V2PdO6 (C2/c), (11-1) surface plane by DFT-r2SCAN → surface energy 0.5 J/m2
V2Sr2BaO8 (R-3m), (01-18) surface plane by r2SCAN+U → surface energy 0.8 J/m2
AlIr3Pr2 (P63/mmc), (11-22) surface plane by DFT-r2SCAN → surface energy 1.6 J/m2
CaCr4C4 (I4/m), (120) surface by r2SCAN+rVV10 → surface energy 2.1 J/m2
Sc6TeSe5 (C2/m), (10-1) surface plane by DFT-r2SCAN → surface energy 0.5 J/m2
Pt4Mg7Ca3 (C2/m), (40-3) surface plane by DFT-r2SCAN → surface energy 0.9 J/m2
AlCuSeS (Cc), (110) surface plane by DFT-r2SCAN → surface energy 0.5 J/m2
BiCa2F2 (I4/mmm), (102) surface plane by DFT-r2SCAN → surface energy 0.6 J/m2